Calculated properties

InScSe2 (P6_3/mmc, No. 194) (-1% (0001) biaxial strain) was studied in HSE06 hybrid DFT, where its min. optical phonon freq. at Γ (imag. as negative) equals 36.24 1/cm.
Within MACE-MPA-0 (machine-learned potential), BaNiSbSn (Cmcm, No. 63) is found to have a min. optical phonon freq. at Γ (imag. as negative) of 31.11 1/cm.
ScCu4Ga (F-43m) was studied in HSE06 hybrid DFT, where its min. optical phonon freq. at Γ (imag. as negative) equals 82.87 1/cm.
CdCl2O2Sn2 (C2/m, No. 12) was studied in r²SCAN+rVV10, where its min. optical phonon freq. at Γ (imag. as negative) equals 57.81 1/cm.